formula  space group  theory  polycrystalline longitudinal sound velocity [km s⁻¹]  polycrystalline shear wave velocity vs [km s⁻¹]  θD from the elastic constants Cij [K]
RbFeO(SO4)  P2_1, monoclinic  r2SCAN, from the elastic constants  3.58  2.06  261
Ti5Be2B4  Immm, orthorhombic  PBEsol, from the elastic constants  9.47  6.01  889
Na2CoO3  Cmcm, orthorhombic  r2SCAN, from the elastic constants  5.58  2.95  387
Li2MgGeO4  Pc, monoclinic  r2SCAN, from the elastic constants  6.62  3.70  554
SrP2O4F4  C2/c, monoclinic  r2SCAN+rVV10, from the elastic constants  5.57  3.08  438
L21 GdPd2In  -  PBE, from the elastic constants  3.61  1.56  193
KInTe2  I4/mcm  r2SCAN+rVV10, from the elastic constants  2.84  1.67  169